Q: What does RPBE give for Li3LaBi2 [P-3m1] (+1% biaxial strain in the (0001) plane) (remark: without LO-TO splitting)?
A: The highest zone-center phonon is 322 cm-1.

Task: estimate the DFT (LDA) result for CrTiVN3 [P-3m1] (remark: doubtful: it includes the strain energy of another functional's geometry).
Answer: formation energy -1.39 eV/atom

Q: What does WC give for Ga2NP [P3m1]?
A: The volume is 15.8 Å³/atom.

Task: estimate the DFT (PBEsol) result for AlInNSb [Cm] ((010)-plane biaxial strain: +2%) (remark: doubtful: the k-mesh, or the interpolation on it, may be too coarse).
Answer: shortest distance from Al to its first shell of neighbours 1.846 Å and strain normal to the (010) plane -1.378 %